Simulation summary

Si: the Si(001) surface with 2 O and 4 H added, and 2 Si removed, structure 25a27f
functional: PBEsol
energy relative to the starting structure: -4.70 eV